wet-etch step in which aqueous OH⁻ and N(CH3)4⁺ together break the Si-N bond of the SiCN model Si(CH3)(OH)2-NHSiH3, associative route in 1 M pre-associated etchant with 3 extra explicit solvent waters by ωB97M-V/SMD//B3LYP-D4 (remark: this method missed its lab check) → electronic complexation energy (reactant complex minus separated reactants) -76.2 kJ/mol, Eel(TS1) − Eel(separated reactants) for Si–O bond formation with H transfer -23.8 kJ/mol, electronic energy of the adduct intermediate relative to the separated reactants -54.9 kJ/mol, electronic energy of TS2 (Si-N bond cleavage and H transfer) relative to the separated reactants -14.0 kJ/mol, ΔE_elec of the product complex vs. separated reactants -103.2 kJ/mol
the aqueous cleavage of the Ge-O bond of GeF3-OSi(OH)3 (a cluster model of a silicate of Ge) by H2O2 (keeping its O-O bond), 3 further explicit waters, etchant at 1 mol/L, associative path by ωB97M-V/SMD//B3LYP-D4 (remark: this method missed its lab check) → electronic complexation energy (reactant complex minus separated reactants) -48.6 kJ/mol, electronic energy of the first intermediate (adduct) relative to the separated reactants -101.0 kJ/mol, electronic energy of transition state 2, where the germanium–oxygen bond forms, relative to infinitely separated reactants -79.9 kJ/mol, ΔE_elec of INT2 (adduct) vs. separated reactants -108.5 kJ/mol, electronic energy of the third transition state (2 hydrogen transfers) with respect to the isolated reactants -77.1 kJ/mol, electronic energy of the third intermediate (an adduct) with respect to the isolated reactants -96.2 kJ/mol
aqueous cleavage of the Si-Si bond of Si(OH)3-SiH2BH3⁻ (a cluster model of boron-doped silicon) by water, 3 additional explicit water molecules, pure water, associative mechanism by ωB97M-V/SMD//B3LYP-D4 (remark: this method missed its lab check) → electronic complexation energy (reactant complex minus separated reactants) -47.4 kJ/mol, Eel(TS1) − Eel(separated reactants) for Si–O bond formation with 2 H transfers 54.8 kJ/mol, electronic energy of the adduct intermediate relative to the separated reactants 47.5 kJ/mol, second-TS electronic energy referenced to the separated reactants, Si-Si breaks and H transfer 101.7 kJ/mol, ΔE_elec of the product complex vs. separated reactants -147.4 kJ/mol
aqueous reaction Si(OH)3-CH3 + H2O (Si–C cleavage, low-k organosilicate cluster model), pure water, 4 explicit water molecules added, direct reaction, no adduct formed by ωB97M-V/SMD//B3LYP-D4 (remark: this method missed its lab check) → electronic complexation energy (reactant complex minus separated reactants) -47.0 kJ/mol, E_rel(TS) vs. separated reactants, Si-O forming, Si-C breaking, 2 H transferred 155.4 kJ/mol, ΔE_elec of the product complex vs. separated reactants -126.4 kJ/mol
hydrolysis of the Ge–Si bond in the SiGe cluster model Ge(SiH3)(OH)2-SiH3 by H2O in aqueous solution, in water alone, 1 additional explicit solvent water, direct route with no adduct by ωB97M-V/SMD//B3LYP-D4 (remark: this method missed its lab check) → electronic complexation energy (reactant complex minus separated reactants) -33.2 kJ/mol, ΔE(TS) from separated reactants, Ge–O formation, Ge–Si cleavage, H transfer 129.6 kJ/mol, ΔE_elec of the product complex vs. separated reactants -44.9 kJ/mol
the aqueous cleavage of the Ge-Ge bond of Ge(GeH3)(OH)2-GeH3 (a cluster model of germanium) by OH⁻, no further explicit waters, etchant at 1 mol/L, associative path by ωB97M-V/SMD//B3LYP-D4 (remark: this method missed its lab check; with so few waters the separated reactants lie too high, so the etchant seems too reactive) → electronic complexation energy (reactant complex minus separated reactants) -55.9 kJ/mol, Eel(TS1) − Eel(separated reactants) for Ge–O bond formation with H transfer -30.7 kJ/mol, electronic energy of the first intermediate (adduct) relative to the separated reactants -54.5 kJ/mol, relative electronic energy of TS2 (Ge–Ge scission, separated reactants = 0) -33.4 kJ/mol, INT2 electronic energy relative to infinitely separated reactants (bond broken, new substituent on the central atom) -38.7 kJ/mol, E_elec(TS3, H transfer) − ΣE_elec(isolated reactants) 6.6 kJ/mol
Ge–Ge oxidation by H2O2(aq) in the GeH2(GeH3)-GeH3 cluster model of Ge, single-step oxidation, etchant concentration 1 mol L⁻¹, no added explicit H2O by ωB97M-V/SMD//B3LYP-D4 (remark: this method missed its lab check) → electronic complexation energy (reactant complex minus separated reactants) -15.2 kJ/mol, ΔE_elec of the product complex vs. separated reactants -371.7 kJ/mol
aqueous oxidation of the Si-C bond in Si(OH)F2-CH3, a cluster model of a low-k organosilicate, by H2O2 with F⁻, stepwise oxidation mechanism, with 3 additional explicit waters, etchant as a preformed complex at 1 M by ωB97M-V/SMD//B3LYP-D4 (remark: this method missed its lab check) → electronic complexation energy (reactant complex minus separated reactants) -41.6 kJ/mol, Eel(TS1) − Eel(separated reactants) for Si–O bond formation with H transfer -9.1 kJ/mol, electronic energy of the adduct intermediate relative to the separated reactants -12.6 kJ/mol, ΔE_elec of the product complex vs. separated reactants -402.8 kJ/mol
aqueous cleavage of the Si-H bond of SiH3-H by F⁻ with NH4⁺, associative route in 1 M pre-associated etchant with 3 extra explicit solvent waters by ωB97M-V/SMD//B3LYP-D4 (remark: this method missed its lab check) → electronic complexation energy (reactant complex minus separated reactants) -13.7 kJ/mol, electronic energy ΔE of the first TS (formation of the silicon-fluorine bond) with the isolated reactants as zero 12.8 kJ/mol, electronic energy of the adduct intermediate relative to the separated reactants 5.4 kJ/mol, TS2 electronic energy referenced to the free reactants (Si-H bond-breaking and H-transfer step) 52.8 kJ/mol, ΔE_elec of the product complex vs. separated reactants -57.9 kJ/mol
the aqueous oxidation of the Si-Ge bond of SiH(GeH3)(OH)-GeH3 (a cluster model of SiGe) by H2O2 with HCl, 3 further explicit waters, etchant at 1 mol/L, its parts already together, multistep oxidation by ωB97M-V/SMD//B3LYP-D4 (remark: this method missed its lab check) → electronic complexation energy (reactant complex minus separated reactants) -42.6 kJ/mol, Eel(TS1) − Eel(separated reactants) for Si–O bond formation with H transfer -5.1 kJ/mol, electronic energy of the adduct intermediate relative to the separated reactants -13.1 kJ/mol, relative electronic energy of TS2 (Ge-O forming, Si-Ge breaking, O-O breaking, H transfer) vs. separated reactants 37.0 kJ/mol, ΔE_elec of the product complex vs. separated reactants -514.8 kJ/mol
the aqueous cleavage of the Al-N bond of Al(OH)2(H2O)-NHAl(OH)2(H2O) (a cluster model of AlN) by two HF, 3 further explicit waters, etchant at 1 mol/L, its parts already together, a path on which the metal first binds the new group by ωB97M-V/SMD//B3LYP-D4 (remark: this method missed its lab check; includes the metal's uptake of water; the metal may hold too few waters; forms with a further bridge, which can be much lower, were left out) → electronic complexation energy (reactant complex minus separated reactants) -133.5 kJ/mol, electronic energy ΔE of the first TS (formation of the aluminum-fluorine bond) with the isolated reactants as zero -112.2 kJ/mol, ΔE_elec of Int1 (incoming non-aqua ligand coordinated to the metal, bond not yet cleaved) relative to infinitely separated reactants -177.6 kJ/mol, electronic energy of transition state 2, where the aluminum–fluorine bond forms, relative to infinitely separated reactants -147.6 kJ/mol, ΔE_elec of the product complex vs. separated reactants -236.2 kJ/mol
Si–H bond cleavage in the silicon cluster model SiH2(SiH3)-H by NH2O⁻ in aqueous solution, plus 3 explicit H2O, etchant conc. 1 M, proceeding associatively by ωB97M-V/SMD//B3LYP-D4 (remark: this method missed its lab check) → electronic complexation energy (reactant complex minus separated reactants) -33.1 kJ/mol, electronic energy ΔE of the first TS (formation of the silicon-oxygen bond) with the isolated reactants as zero -12.9 kJ/mol, electronic energy of the adduct intermediate relative to the separated reactants -47.8 kJ/mol, TS2 electronic energy referenced to the free reactants (Si-H bond-breaking and H-transfer step) 18.9 kJ/mol, ΔE_elec of the product complex vs. separated reactants -93.3 kJ/mol